Calculated properties

We ran DFT-r2SCAN on ErPtSn [P-62m] and found that its intensity reflection coefficient at 450 nm is 40 %, its intensity reflection coefficient at 550 nm is 47 %, its intensity reflection coefficient at 633 nm is 55 % and its intensity reflection coefficient at 650 nm is 55 %.
When cubic Rb<sub>2</sub>GdIrO<sub>6</sub> [Fm-3m, No. 225] is calculated with DFT-r2SCAN, the intensity reflection coefficient at 450 nm is 53 %, the intensity reflection coefficient at 550 nm is 37 %, the intensity reflection coefficient at 633 nm is 35 % and the intensity reflection coefficient at 650 nm is 34 %.
When rhombohedral Pr<sub>3</sub>Pt<sub>2</sub> [R-3, No. 148] is calculated with DFT-r2SCAN, the intensity reflection coefficient at 450 nm is 44 %, the intensity reflection coefficient at 550 nm is 55 %, the intensity reflection coefficient at 633 nm is 61 % and the intensity reflection coefficient at 650 nm is 61 %.
When La4P2SeBr [P2/m] is calculated with r2SCAN+rVV10, the intensity reflection coefficient at 450 nm is 21 %, the intensity reflection coefficient at 550 nm is 13 %, the intensity reflection coefficient at 633 nm is 9 % and the intensity reflection coefficient at 650 nm is 13 %.